Computed values

r²SCAN run on amorphous InGaZnO4 of low density (5.24 g/cm³), Ga atom (bonded to 4 O; 2.82 Å from the defect) at an O vacancy (charge 0; the missing O was bonded to 1 In, 1 Ga and 1 Zn; nearest metals Zn at 1.7 Å, In at 1.7 Å, Ga at 2.8 Å, In at 3.1 Å and Ga at 3.3 Å) (remark: not checked against measurements; a learned potential made the glass; with the core hole its sign may differ) finished: Ga 1s binding energy shift in the initial-state approximation, relative to the Ga mean in the pristine film = 0.52 eV, initial-state gallium 1s core-electron binding energy minus that of the same atom without the defect = 0.54 eV